{"formula": "HfO2", "sg": "#29", "case": "N_{O}–Sc_{Hf}, charge +1, spin 1/2, on the O site with 3 Hf at a mean 2.10 Å, about C1 symmetry, nucleus: O with 1 N at 1.39 Å, 2 Hf at 2.20 to 2.41 Å and 1 Sc at 2.27 Å, 1.39 Å from the atom with the most spin", "xc": "DD-PBE0 on HSE06 geometries", "remark": "the electron may be partly the host's own", "¹⁷O isotropic hyperfine coupling constant [MHz]": -10.6, "axial component of the ¹⁷O hyperfine tensor, (A∥ − A_iso)/2 [MHz]": -22.6, "C_Q(¹⁷O) [MHz]": -11.2, "N↑ − N↓ in the atom's Voronoi cell [electrons]": 0.123}